DFT results

Calculations on Ba4BiP3O10 in P1 with DFT-HSE06 yield a calculated minimum direct energy gap of 3.555 eV.

Calculations on Al2AsP in P3m1, No. 156 (+3% strain along [0001], no Poisson relaxation) with DFT-HSE06 yield a calculated minimum direct energy gap of 2.812 eV.